Computed values

| Formula | Space group | System | Functional | Substitutional energy [eV] |
|---|---|---|---|---|
| Ca2AgCu4As3 | No. 21 | Si_As defect (4-fold site), 1/9 substitution | PBEsol | 0.33 |